Within DFT (PBE), BaCaY$_{2}$O$_{5}$ (Cmcm, no. 63) is found to have a ρ$_{calc}$ of 5.10 g/cm3, an energy relative to competing phases of 27 meV/atom and a cohesive energy of 6.27 eV atom⁻¹.

ScC$_{2}$O$_{4}$Br$_{3}$ (C2/m, no. 12) was studied in r2SCAN meta-GGA, where its ρ$_{calc}$ equals 2.66 g/cm3, its energy relative to competing phases equals 68 meV/atom and its cohesive energy equals 5.00 eV atom⁻¹.

Rb$_{2}$Li$_{4}$Ba$_{3}$H$_{11}$ (I4/mmm, no. 139) was studied in DFT (PBE), where its ρ$_{calc}$ equals 3.06 g/cm3, its energy relative to competing phases equals 27 meV/atom, its cohesive energy equals 2.35 eV atom⁻¹ and its N(E$_{F}$) equals 0.05 per eV per atom.

Within DFT (PBE), CaMnF$_{5}$ (C2/c, no. 15) is found to have a ρ$_{calc}$ of 2.84 g/cm3, an energy relative to competing phases of 54 meV/atom and a cohesive energy of 4.69 eV atom⁻¹.

Ba2PbThO6 (Fm-3m) was studied in r2SCAN meta-GGA, where its ρ$_{calc}$ equals 7.77 g/cm3, its energy relative to competing phases equals 52 meV/atom and its cohesive energy equals 5.75 eV atom⁻¹.

Within r2SCAN+U, Rb$_{4}$NiPd$_{3}$F$_{12}$ (R$\bar{3}$m, no. 166) is found to have a ρ$_{calc}$ of 5.16 g/cm3.

Within r2SCAN meta-GGA, Mo$_{2}$Be$_{10}$C$_{7}$ (P$\bar{3}$m1, no. 164) is found to have a ρ$_{calc}$ of 4.31 g/cm3, an energy relative to competing phases of 2 meV/atom and a cohesive energy of 5.66 eV atom⁻¹.

Tl$_{4}$HfS$_{4}$ (I4$_{1}$/a, no. 88) was studied in DFT (PBE), where its ρ$_{calc}$ equals 6.14 g/cm3, its energy relative to competing phases equals 47 meV/atom and its cohesive energy equals 3.72 eV atom⁻¹.

Within HSE06 hybrid DFT, CsHg$_{2}$F$_{6}$ (P4/mmm, no. 123) is found to have a ρ$_{calc}$ of 6.08 g/cm3.

Within DFT (PBE), Rh$_{2}$CoSn (I4/mmm, no. 139) is found to have a ρ$_{calc}$ of 10.71 g/cm3, an energy relative to competing phases of 65 meV/atom, a cohesive energy of 5.10 eV atom⁻¹ and a N(E$_{F}$) of 1.08 per eV per atom.

Ba$_{2}$SrMoO$_{6}$ (R$\bar{3}$, no. 148) was studied in r2SCAN meta-GGA, where its ρ$_{calc}$ equals 5.83 g/cm3 and its cohesive energy equals 5.72 eV atom⁻¹.

Within r2SCAN meta-GGA, Lu$_{2}$OsO$_{5}$ (C2/m, no. 12) is found to have a ρ$_{calc}$ of 10.19 g/cm3, a cohesive energy of 6.68 eV atom⁻¹ and a N(E$_{F}$) of 0.06 per eV per atom.

Within r2SCAN+U, Fe$_{2}$TiVO$_{6}$ (P1, no. 1) is found to have a ρ$_{calc}$ of 4.86 g/cm3 and an energy relative to competing phases of 18 meV/atom.

Within r2SCAN+rVV10, CaNiGa$_{2}$ (Cmcm, no. 63) is found to have a ρ$_{calc}$ of 5.59 g/cm3, an energy relative to competing phases of 5 meV/atom, a cohesive energy of 3.83 eV atom⁻¹ and a N(E$_{F}$) of 0.44 per eV per atom.

CrOs (Pm$\bar{3}$m, no. 221) was studied in r2SCAN meta-GGA, where its ρ$_{calc}$ equals 14.95 g/cm3, its energy relative to competing phases equals 212 meV/atom, its cohesive energy equals 5.59 eV atom⁻¹ and its N(E$_{F}$) equals 1.11 per eV per atom.

Li$_{7}$CuO$_{3}$(O$_{2}$)$_{4}$ (Cm, no. 8) was studied in DFT (PBE), where its ρ$_{calc}$ equals 2.58 g/cm3, its energy relative to competing phases equals 65 meV/atom, its cohesive energy equals 3.66 eV atom⁻¹ and its N(E$_{F}$) equals 0.29 per eV per atom.